Calculated properties

α-cristobalite SiO₂(101) slab bearing 4.9 single silanols (≡Si-OH) per square nanometer of surface, band of the O-H stretch of hydrogen-bonded OH bonded to Si (one mode per cell) at the reacting site before the step O-MoOCl3* + H2O → O-MoOCl2(OH)* + HCl (earlier: MoOCl4 binds at O-H and loses Cl as HCl), 1.6 nm² surface cell / PBEsol (remark: not checked against measurements) / infrared intensity (per cell, field normal to the surface) 190 km/mol